Simulation summary

Within r2SCAN+rVV10, rubidium dimolybdate (P21/c, #14) is found to have a density ρ of 4.74 g/cm^3, a decomposition energy ΔEd (compound minus competing phases) of -7 meV per atom and a cohesive energy Ec of 5.32 eV per atom.
L10 PtZn (P4/mmm, #123) was studied in r2SCAN+rVV10, where its density ρ equals 15.47 g/cm^3, its decomposition energy ΔEd (compound minus competing phases) equals -88 meV per atom, its cohesive energy Ec equals 4.53 eV per atom and its N(EF) equals 0.21 per eV per atom.
Within PBE, La2NiIr3 (R-3m) is found to have a density ρ of 13.58 g/cm^3, a decomposition energy ΔEd (compound minus competing phases) of -16 meV per atom, a cohesive energy Ec of 6.51 eV per atom and a N(EF) of 0.63 per eV per atom.
BiC2KO6 (R-3, #148) was studied in r2SCAN, where its density ρ equals 4.14 g/cm^3, its decomposition energy ΔEd (compound minus competing phases) equals 5 meV per atom and its cohesive energy Ec equals 5.13 eV per atom.